C24H12Cl4N4O2S8 [P-1] by r2SCAN+rVV10 => nearest-neighbour H–N distance 1.04 Å, nearest-neighbour C–H distance 1.08 Å, nearest-neighbour C–O distance 1.26 Å, nearest-neighbour C–N distance 1.33 Å, closest C–C contact distance 1.34 Å, nearest-neighbour C–Cl distance 1.72 Å
RbTlGeI4 [I4mm] by r2SCAN+rVV10 => mean atoms-in-molecules (AIM) charge on Rb 0.85 e, mean atoms-in-molecules (AIM) charge on Tl 0.67 e, mean atoms-in-molecules (AIM) charge on Ge 0.73 e, mean atoms-in-molecules (AIM) charge on I -0.56 e